Calculated properties

crystal  system  functional  remark  ⁶⁷Zn quadrupole coupling C_Q (eQV_zz/h) [MHz]
low-density a-InGaZnO4 (ρ = 5.24 g/cm³)  Zn atom (bonded to 4 O; 3.96 Å from the defect) at an O vacancy holding one H (charge +1; as H on metal; the missing O was bonded to 2 Ga and 1 Zn; nearest metals Ga at 1.7 Å, Ga at 1.8 Å, Zn at 3.4 Å, Ga at 3.9 Å and In at 3.9 Å)  LAK on r2SCAN geometries  such values missed their lab check; a learned potential made the glass  27.9